DFT results

| formula | symmetry | functional | computed bandgap energy [eV] |
|---|---|---|---|
| CdC₂O₂N₂H₆I₂ | #2 | G0W0 with spin-orbit coupling | 5.00 |
| Sr₂₆ScO₂₇ | #225 | r2SCAN0 | 0.00 |
| sulvanite-type copper niobium sulfide | - | DFT (r2SCAN) | 1.83 |
| NaSrYWO₆ | #216 | hybrid DFT (HSE06) | 3.96 |